Calculated properties

When monoclinic PdAg₂ intermetallic (C2/m, no. 12) is calculated with DFT (r2SCAN), the 11 component of the elastic stiffness tensor in Voigt notation is 166 GPa, the 12 component of the elastic stiffness tensor in Voigt notation is 108 GPa, the 13 component of the elastic stiffness tensor in Voigt notation is 107 GPa, the 22 component of the elastic stiffness tensor in Voigt notation is 200 GPa, the 23 component of the elastic stiffness tensor in Voigt notation is 78.0 GPa and the 33 component of the elastic stiffness tensor in Voigt notation is 192 GPa.